Li$_{2}$CdI$_{4}$ (P$\bar{4}$2m) by DFT (LDA) → atomic volume 32.9 Å³ per atom
merenskyite (palladium ditelluride), +1% [11$\bar{2}$0] uniaxial strain by DFT (r2SCAN) → min. optical phonon freq. at Γ (imag. as negative) 73.23 cm-1
Hf$_{3}$NbAl$_{2}$C$_{2}$ (P3m1) by r2SCAN+SOC → ΔE$_{f}$ -0.76 eV per atom
HfV3Al2C2 (P3m1) by hybrid DFT (HSE06) → electronic DOS in a window of about ±0.2 eV centered on the Fermi energy 0.379 states/eV per atom